Computed values

When a free-standing (101) film of 8 cation layers cut from polar orthorhombic (Pca21) HfO2 (polar axis c, at +3% biaxial strain, bare) is calculated with r2SCAN+rVV10 (remark: not checked against measurements), the σ$_{xx}$ of the identically strained bulk (x ∥ 5.17 Å in-plane lattice vector, tensile > 0) is 12.45 GPa, the in-plane σ$_{bulk}$ perpendicular to the 5.17 Å cell edge at the same strain (σ > 0 in tension) is 8.34 GPa and the σ$_{12}$ magnitude for bulk material strained to match the film (axis 1 along the 5.17 Å cell edge, axis 2 in-plane) is 0.04 GPa.